Simulation summary

crystal, space group, system, theory, remark, result
tetragonal ordered Mg0.5Zn0.5Se, P-4m2, "lead substituting for zinc (PbZn), alloy with ordered site occupancies", r2SCAN+rVV10, -, "number of unpaired electrons in the +2 charge state 0.0; number of unpaired electrons in the +1 charge state 1; number of unpaired electrons in the 0 charge state 0.0; local magnetic moment on the Pb atom in charge state +1, within its PAW sphere 0.11 Bohr magnetons"
tetragonal zirconium silicate (ZrSiO4), I41/amd, beryllium substituting for silicon (BeSi), DFT-r2SCAN, the spin is unsure, "number of unpaired electrons in the 0 charge state 2; number of unpaired electrons in the -1 charge state 1; number of unpaired electrons in the -2 charge state 0.0; local magnetic moment on the Be atom in charge state 0, within its PAW sphere -0.03 Bohr magnetons"